Crystal, System, Functional, Remark, Adsorption-induced change in the spin magnetic moment of the ferromagnetic slab [μB per molecule]
Ni(111) (clean surface), "ordered monolayer of the alkyne C10H18 (R-C≡CH → RCC* + ½ H2, R = octyl), molecules packed at 5.5 per nm², 2 to a cell", rev-vdW-DF2, not checked against measurements; uncertain by about 0.2 μB, -1.2
Co(0001) (clean surface), "ordered monolayer of the phosphonic acid C12H24F3O3P (R-PO(OH)2 → RPO3H* + ½ H2, R = 12,12,12-trifluorododecyl), molecules packed at 3.81 per nm², 1 to a cell", rev-vdW-DF2, not checked against measurements; uncertain by about 0.2 μB, 0.0